{"compound": "SnSeS", "space_group": "P63mc", "method": "r2SCAN+rVV10", "exfoliation energy [meV/Å²]": 16.5, "exfoliation energy [meV/atom]": 67, "exfoliation energy from a better stacking [meV/Å²]": 16.9}
{"compound": "VSbSe4", "space_group": "C2/m", "method": "r2SCAN+rVV10", "exfoliation energy [meV/Å²]": 18.5, "exfoliation energy [meV/atom]": 74, "exfoliation energy from a better stacking [meV/Å²]": 18.7}
{"compound": "RbReH2Cl8", "space_group": "P-1", "method": "r2SCAN+rVV10", "exfoliation energy [meV/Å²]": 10.8, "exfoliation energy [meV/atom]": 47, "layer ionisation energy [eV]": 6.71}
{"compound": "C8H4CuN2O4", "space_group": "Pnma", "method": "r2SCAN+rVV10", "exfoliation energy [meV/Å²]": 38.7, "exfoliation energy [meV/atom]": 50, "layer ionisation energy [eV]": 6.28, "layer electron affinity [eV]": 5.73}
{"compound": "ScHBrCl", "space_group": "P6_3mc", "method": "r2SCAN+rVV10", "exfoliation energy [meV/Å²]": 15.0, "exfoliation energy [meV/atom]": 40, "layer step in vacuum level [eV]": 0.24, "layer thickness between outermost nuclei [Å]": 3.53, "layer strain when freed [%]": 0.0}
{"compound": "BiSn2S4", "space_group": "R-3m", "method": "r2SCAN+rVV10", "exfoliation energy [meV/Å²]": 22.2, "exfoliation energy [meV/atom]": 43, "exfoliation energy from a better stacking [meV/Å²]": 23.1, "layer states at Fermi level [per eV per atom]": 0.77, "layer work function [eV]": 5.71}
{"compound": "CrSnSe3", "space_group": "P2_1/m", "method": "r2SCAN+rVV10", "exfoliation energy [meV/Å²]": 19.1, "exfoliation energy [meV/atom]": 49, "exfoliation energy from a better stacking [meV/Å²]": 19.8, "layer states at Fermi level [per eV per atom]": 0.19, "layer band overlap [eV]": 0.04}
{"compound": "InCrTe4", "space_group": "C2/m", "method": "r2SCAN+rVV10", "exfoliation energy [meV/Å²]": 24.5, "exfoliation energy [meV/atom]": 122, "exfoliation energy without relaxing the layer [meV/Å²]": 38.6, "layer states at Fermi level [per eV per atom]": 0.50, "layer work function [eV]": 5.44}
{"compound": "Co(AsF6)2", "space_group": "P-1", "method": "r2SCAN+U+rVV10", "exfoliation energy [meV/Å²]": 15.3, "exfoliation energy [meV/atom]": 23, "layer ionisation energy [eV]": 9.73, "layer electron affinity [eV]": 5.62, "layer thickness between outermost nuclei [Å]": 6.88}
{"compound": "AsPoBr", "space_group": "P3m1", "method": "r2SCAN+rVV10", "exfoliation energy [meV/Å²]": 29.8, "exfoliation energy [meV/atom]": 140, "exfoliation energy without relaxing the layer [meV/Å²]": 37.4, "layer step in vacuum level [eV]": 1.76}
{"compound": "YGaS3", "space_group": "Ama2", "method": "r2SCAN+rVV10", "exfoliation energy [meV/Å²]": 10.9, "exfoliation energy [meV/atom]": 27, "exfoliation energy from a better stacking [meV/Å²]": 15.0, "layer ionisation energy [eV]": 7.18, "layer electron affinity [eV]": 4.76}
{"compound": "BaSrIrGe", "space_group": "R3m", "method": "r2SCAN+rVV10", "exfoliation energy [meV/Å²]": 39.6, "exfoliation energy [meV/atom]": 159, "layer states at Fermi level [per eV per atom]": 1.29, "layer step in vacuum level [eV]": 0.07, "layer thickness between outermost nuclei [Å]": 4.01}